Computed values

Compound, Symmetry, System, Method, Shortest interatomic distance from Ru in the bulk crystal (charge state 0) [angstrom], "Löwdin charge of Ru in the bulk, charge state 0 [e]", "Hirshfeld μ(Ru), bulk site, charge state 0 [μB]", Bulk defect relaxation volume (q = 0) [Å3]
Si (silicon), #227, "interstitial ruthenium atom at a 30° Shockley partial dislocation, Burgers vector 1/6⟨112⟩, line along ⟨110⟩, glide plane (111), core structure: glide set, with its core atoms paired along the line, one defect per 15.4 Å of line", r2SCAN, 2.44, 0.22, 0.96, 2.2